baddeleyite-type hafnium oxide, Rh_Hf defect, net spin 1 μB at charge -2 and 0 μB at charge -3, in a metastable form at charge -3 by r²SCAN (remark: a lower electronic state was found; such values missed their lab check) → relaxation energy in charge state -2, from the equilibrium geometry of charge state -3 1.83 eV, relaxation energy in charge state -3, from the equilibrium geometry of charge state -2 1.64 eV